An ordered monolayer of the alkyne C12H5F17 (R-C≡CH → RCC* + ½ H2, R = 1H,1H,2H,2H-perfluorodecyl) on bare (100) surface of TiN (3.74 molecules per nm², 2 per cell) was studied in r²SCAN+rVV10 on rev-vdW-DF2 geometries (remark: this kind of calculation missed its lab check; such changes were mostly too negative), where its change in work function on coating equals 2.64 eV.

An ordered monolayer of the aminosilane C8H21NSi (O-H* + R-SiMe2(NMe2) → O-SiMe2R* + HNMe2, R = butyl) on 4H-SiC(0001) slab whose top Si atoms each carry one OH (2.04 molecules per nm², 1 per cell) was studied in r²SCAN+rVV10 on rev-vdW-DF2 geometries (remark: this kind of calculation missed its lab check; on the hexagonally stacked one of this polytype's two terraces; such changes were mostly too negative; the uncoated slab has two close forms, which differ in work function), where its change in work function on coating (the step in the vacuum level, with no band bending) equals 0.06 eV.

An ordered monolayer of the carboxylic acid C5H10O2 (R-COOH → RCOO* + ½ H2, R = butyl) on Pt(111) (clean surface) (4.28 molecules per nm², 2 per cell) was studied in BEEF-vdW on rev-vdW-DF2 geometries (remark: this kind of calculation missed its lab check; such changes were mostly too negative), where its change in work function on coating equals -1.76 eV.

Within r²SCAN+rVV10 on rev-vdW-DF2 geometries, an ordered monolayer of C6H6O (R-OH → RO* + ½ H2, R = phenyl) on bare RuAl(110) (3.99 molecules per nm², 2 per cell) (remark: this kind of calculation missed its lab check; r2SCAN+rVV10's magnetism here may be an artefact; such changes were mostly too negative) is found to have a change in work function on coating of -1.32 eV.

An ordered monolayer of the alcohol C4H10O (R-OH → RO* + H*, R = butyl, H* on a surface anion) on bare rutile TiO2(110) (3.49 molecules per nm², 2 per cell) was studied in r²SCAN+rVV10 on rev-vdW-DF2 geometries (remark: this kind of calculation missed its lab check; sensitive to the slab's thickness; such changes were mostly too negative; protons moved, so the layer isn't quite the equation's product), where its change in work function on coating (the step in the vacuum level, with no band bending) equals -1.62 eV.

An ordered monolayer of the carboxylic acid C9H18O2 (R-COOH → RCOO* + ½ H2, R = octyl) on bare CoSi2(111), ending in a Si-Co-Si trilayer (4.1 molecules per nm², 2 per cell) was studied in BEEF-vdW on rev-vdW-DF2 geometries (remark: this kind of calculation missed its lab check; such changes were mostly too negative), where its change in work function on coating equals -2.56 eV.

Within r²SCAN+rVV10 on rev-vdW-DF2 geometries, an ordered monolayer of the alkyne C6H10 (Ge-H* + R-C≡CH → Ge-CH=CHR*, R = butyl) on (111)-oriented germanium passivated with one hydrogen atom on each topmost atom (3.61 molecules per nm², 1 per cell) (remark: this kind of calculation missed its lab check; such changes were mostly too negative) is found to have a change in work function on coating (the step in the vacuum level, with no band bending) of -0.86 eV.

Within optB88-vdW on rev-vdW-DF2 geometries, an ordered monolayer of the silanetriol C6H7F9O3Si (O-H* + R-Si(OH)3 → O-Si(OH)2R* + H2O, R = 1H,1H,2H,2H-perfluorohexyl) on β-Si3N4(0001) with surface densities of 6.0 nm⁻² for OH and 6.0 nm⁻² for NH (2 molecules per nm², 1 per cell) (remark: this kind of calculation missed its lab check; such changes were mostly too negative; the silanes aren't cross-linked) is found to have a change in work function on coating (the step in the vacuum level, with no band bending) of -1.41 eV.

Within r²SCAN+rVV10 on rev-vdW-DF2 geometries, an ordered monolayer of the phosphonic acid C7H9O3P (R-PO(OH)2 → RPO3H* + ½ H2, R = benzyl) on Ni(111) (clean surface) (4.81 molecules per nm², 2 per cell) (remark: this kind of calculation missed its lab check; such changes were mostly too negative) is found to have a change in work function on coating of -0.97 eV.

An ordered monolayer of the alcohol C4H10O (R-OH → RO* + H*, R = butyl, H* on a surface anion) on bare (110) surface of RuO2 (3.4 molecules per nm², 2 per cell) was studied in optB88-vdW on rev-vdW-DF2 geometries (remark: this kind of calculation missed its lab check; r2SCAN+rVV10's magnetism here may be an artefact; such changes were mostly too negative; noisy by about 0.05 eV; without spin, though the layer may be magnetic), where its change in work function on coating equals -0.60 eV.

An ordered monolayer of the carboxylic acid C9H18O2 (R-COOH → RCOO* + ½ H2, R = octyl) on Ir(111) (clean surface) (3.93 molecules per nm², 1 per cell) was studied in rev-vdW-DF2 (remark: this kind of calculation missed its lab check; such changes were mostly too negative), where its change in work function on coating equals -2.10 eV.

An ordered monolayer of the carboxylic acid C3H6O2 (R-COOH → RCOO* + ½ H2, R = ethyl) on Al(111) (clean surface) (4.84 molecules per nm², 1 per cell) was studied in r²SCAN+rVV10 on rev-vdW-DF2 geometries (remark: this kind of calculation missed its lab check; such changes were mostly too negative; a thicker slab binds a little more weakly), where its change in work function on coating equals -1.90 eV.

Within r²SCAN+rVV10 on rev-vdW-DF2 geometries, an ordered monolayer of the carboxylic acid C19H38O2 (R-COOH → RCOO* + H*, R = octadecyl, H* on a surface anion) on bare (10-10) surface of GaN (2.43 molecules per nm², 2 per cell) (remark: this kind of calculation missed its lab check; such changes were mostly too negative) is found to have a change in work function on coating (the step in the vacuum level, with no band bending) of -1.07 eV.

An ordered monolayer of the thiol C11H25NS (R-SH → RS* + H*, R = 11-aminoundecyl, H* on a surface anion) on bare SnO2(110) in the rutile structure (2.33 molecules per nm², 1 per cell) was studied in rev-vdW-DF2 (remark: this kind of calculation missed its lab check; sensitive to the slab's thickness; such changes were mostly too negative), where its change in work function on coating (the step in the vacuum level, with no band bending) equals -1.83 eV.

An ordered monolayer of the sulfonic acid C18H38O3S (R-SO3H → RSO3* + H*, R = octadecyl, H* on a surface anion) on bare β-Ga2O3(010) (1.46 molecules per nm², 1 per cell) was studied in rev-vdW-DF2 (remark: this kind of calculation missed its lab check; such changes were mostly too negative), where its change in work function on coating (the step in the vacuum level, with no band bending) equals -0.71 eV.

An ordered monolayer of the amine C12H27N (R-NH2 → RNH2*, R = dodecyl) on Pd(111) (clean surface) (4.36 molecules per nm², 2 per cell) was studied in optB88-vdW on rev-vdW-DF2 geometries (remark: this kind of calculation missed its lab check; r2SCAN+rVV10's magnetism here may be an artefact; such changes were mostly too negative; noisy by about 0.05 eV), where its change in work function on coating equals -2.99 eV.

An ordered monolayer of the thiol C4H10S (R-SH → RS* + H*, R = butyl, H* on a surface anion) on bare (10-10) surface of AlN (4.32 molecules per nm², 2 per cell) was studied in r²SCAN+rVV10 on rev-vdW-DF2 geometries (remark: this kind of calculation missed its lab check; such changes were mostly too negative), where its change in work function on coating (the step in the vacuum level, with no band bending) equals -0.31 eV.

Within BEEF-vdW on rev-vdW-DF2 geometries, an ordered monolayer of the phosphonic acid C11H26NO3P (R-PO(OH)2 → RPO3H* + ½ H2, R = 11-aminoundecyl) on Cu(100) (clean surface) (5.26 molecules per nm², 2 per cell) (remark: this kind of calculation missed its lab check; such changes were mostly too negative; a proton has passed between the heads, so the equation gives their average form) is found to have a change in work function on coating of -0.79 eV.

An ordered monolayer of the phosphonic acid C6H7O3P (R-PO(OH)2 → RPO3* + H2, R = phenyl) on Rh(111) (clean surface) (4.02 molecules per nm², 2 per cell) was studied in rev-vdW-DF2 (remark: this kind of calculation missed its lab check; such changes were mostly too negative), where its change in work function on coating equals -1.25 eV.

An ordered monolayer of the carboxylic acid C13H10O2 (R-COOH → RCOO* + H*, R = biphenyl-4-yl, H* on a surface anion) on unpassivated (10-10) face of wurtzite ZnO (2.98 molecules per nm², 1 per cell) was studied in optB88-vdW on rev-vdW-DF2 geometries (remark: this kind of calculation missed its lab check; such changes were mostly too negative), where its change in work function on coating (the step in the vacuum level, with no band bending) equals -1.11 eV.

Within optB88-vdW on rev-vdW-DF2 geometries, an ordered monolayer of the sulfonic acid C4H10O3S (R-SO3H → RSO3* + ½ H2, R = butyl) on bare (110) surface of NiAl (3.46 molecules per nm², 2 per cell) (remark: this kind of calculation missed its lab check; such changes were mostly too negative; noisy by about 0.05 eV) is found to have a change in work function on coating of -0.71 eV.

An ordered monolayer of the amine C18H39N (R-NH2 → RNH2*, R = octadecyl) on bare (100) surface of ZrN (3.18 molecules per nm², 1 per cell) was studied in BEEF-vdW on rev-vdW-DF2 geometries (remark: this kind of calculation missed its lab check; such changes were mostly too negative; its size may be too small, as electrons can leak through the layer), where its change in work function on coating equals -0.81 eV.

An ordered monolayer of the phosphonic acid C10H6F17O3P (R-PO(OH)2 → RPO3* + H2, R = 1H,1H,2H,2H-perfluorodecyl) on Ag(111) (clean surface) (2.32 molecules per nm², 1 per cell) was studied in optB88-vdW on rev-vdW-DF2 geometries (remark: this kind of calculation missed its lab check; such changes were mostly too negative; noisy by about 0.05 eV), where its change in work function on coating equals 1.82 eV.

Within optB88-vdW on rev-vdW-DF2 geometries, an ordered monolayer of the sulfonic acid C4H10O3S (R-SO3H → RSO3* + H*, R = butyl, H* on a surface anion) on ZrO2(001) (monoclinic, clean surface) (2.48 molecules per nm², 2 per cell) (remark: this kind of calculation missed its lab check; such changes were mostly too negative; the surface may rebuild to a lower form; includes a rearrangement of the surface) is found to have a change in work function on coating (the step in the vacuum level, with no band bending) of -1.01 eV.

Within BEEF-vdW on rev-vdW-DF2 geometries, an ordered monolayer of the carboxylic acid C5H10O2 (R-COOH → RCOO* + H*, R = butyl, H* on a surface anion) on bare GeO2(110) in the rutile structure (2.8 molecules per nm², 1 per cell) (remark: this kind of calculation missed its lab check; sensitive to the slab's thickness; such changes were mostly too negative) is found to have a change in work function on coating (the step in the vacuum level, with no band bending) of -2.42 eV.

An ordered monolayer of the carboxylic acid C19H38O2 (R-COOH → RCOO* + ½ H2, R = octadecyl) on Co(0001) (clean surface) (3.81 molecules per nm², 1 per cell) was studied in r²SCAN+rVV10 on rev-vdW-DF2 geometries (remark: this kind of calculation missed its lab check; such changes were mostly too negative), where its change in work function on coating equals -1.48 eV.

Within optB88-vdW on rev-vdW-DF2 geometries, an ordered monolayer of the thiol C10H5F17S (R-SH → RS* + H*, R = 1H,1H,2H,2H-perfluorodecyl, H* on a surface anion) on clean hexagonal La2O3(0001) (2.99 molecules per nm², 2 per cell) (remark: this kind of calculation missed its lab check; such changes were mostly too negative; includes a rearrangement of the surface) is found to have a change in work function on coating (the step in the vacuum level, with no band bending) of 1.19 eV.

An ordered monolayer of the phosphonic acid C8H19O3P (R-PO(OH)2 → RPO3H* + H*, R = octyl, H* on a surface anion) on bare tetragonal SrTiO3(001), SrO-ended (2.2 molecules per nm², 2 per cell) was studied in r²SCAN+rVV10 on rev-vdW-DF2 geometries (remark: this kind of calculation missed its lab check; such changes were mostly too negative; protons moved, so the layer isn't quite the equation's product; includes a rearrangement of the surface), where its change in work function on coating (the step in the vacuum level, with no band bending) equals 2.22 eV.

An ordered monolayer of the phosphonic acid C18H39O3P (R-PO(OH)2 → RPO3H* + ½ H2, R = octadecyl) on W(110) (clean surface) (4.04 molecules per nm², 2 per cell) was studied in rev-vdW-DF2 (remark: this kind of calculation missed its lab check; such changes were mostly too negative), where its change in work function on coating equals -2.67 eV.

An ordered monolayer of the thiol C12H23F3S (R-SH → RS* + ½ H2, R = 12,12,12-trifluorododecyl) on bare Ta(110) (3.26 molecules per nm², 1 per cell) was studied in BEEF-vdW on rev-vdW-DF2 geometries (remark: this kind of calculation missed its lab check; such changes were mostly too negative), where its change in work function on coating equals -1.24 eV.

Within r²SCAN+rVV10 on rev-vdW-DF2 geometries, an ordered monolayer of the thiol C4H10S (R-SH → RS* + H*, R = butyl, H* on a surface anion) on bare (100) surface of MgO (3.79 molecules per nm², 1 per cell) (remark: this kind of calculation missed its lab check; such changes were mostly too negative; protons moved, so the layer isn't quite the equation's product) is found to have a change in work function on coating (the step in the vacuum level, with no band bending) of -1.09 eV.

Within rev-vdW-DF2, an ordered monolayer of the carboxylic acid C7H6O2 (R-COOH → RCOO* + ½ H2, R = phenyl) on pristine Ta-terminated θ-TaN (0001) surface (4.48 molecules per nm², 2 per cell) (remark: this kind of calculation missed its lab check; such changes were mostly too negative; a carboxylate has bent over, and binds through its carbon too; a packing with broken molecules is lower, so the layer may not last) is found to have a change in work function on coating of -1.67 eV.